[HSE06] K4PbO4 (P-1, #2): computed band gap = 3.23 eV
[r2SCAN] Ca3Au4Si2 (C2/m, #12): unscreened plasma energy of free electrons = 3.83 eV, least unscreened plasma energy over polarisations = 2.19 eV, lowest plasmon = 11.92 eV, plasmonic quality −ε1/ε2 at 633 nm = 0.46, sunlight absorbed by an opaque piece = 38 %, daylight through a 10 nm film = 33 %